Simulation summary

BEEF-vdW run on Fe7Mn in No. 139, (100) surface, 9.9 Å film finished: net spin moment = 2.2 μB/atom
LDA run on Sr2Au in I4/mcm, Zn substituting for Au, 1 in 8 finished: D(E) averaged from about 0.4 eV below to about 0.4 eV above EF = 0.799 states/eV per atom
WC run on Mo finished: D(E) averaged from about 0.4 eV below to about 0.4 eV above EF = 0.650 states/eV per atom
r2SCAN+rVV10 run on Ca3SrBa4Te8 in No. 166 finished: mh* (harmonic average over directions) = 0.395 m₀